[r2SCAN+rVV10] vacancy-compensated Lu-doped Hf₀.₅Zr₀.₅O₂ in the antipolar Pbca structure, 6.25% Lu on cation sites, 1.56% V_O on O sites, 0% biaxial strain relative to the polar phase's (111) plane, lowest-energy orientation for this phase, one Hf₁₅Zr₁₅Lu₂O₆₃ SQS cell: effective coordination number of Lu = 6.4, mean bond length of Lu = 2.218 Å, effective coordination number of Hf = 6.8, mean bond length of Hf = 2.134 Å, effective coordination number of Zr = 6.7, mean bond length of Zr = 2.146 Å